Calculated properties

compound, symmetry, method, bulk elastic modulus [GPa]
PbSi3C4, P3m1, MACE-MPA-0 (machine-learned potential), 186